Crystal & System & Functional & Remark & Partial charge of the attacked sodium from Bader analysis [e] & Atoms-in-molecules (AIM) net charge of the leaving oxygen [e] & net Bader charge on the reacting molecule's N [e] & q$_{Bader}$(transferred H) [e] \\
\hline
a-Na$_2$Si$_2$O$_5$ & reaction Na-O + NH3 → Na-NH2 + H-O of one molecule with one Na-O bond, at one 2.2 Å bond picked for a low transition state and for a low product, with the attacked Na bonded to 3 O, and the leaving O to 1 Si and 2 Na at angles of 87° and 145° to the bond, with the molecule beside it, before it reacts & r2SCAN+rVV10 & a learned potential made the glass; other bonds change too & 0.89 & -1.59 & -1.37 & 0.49 \\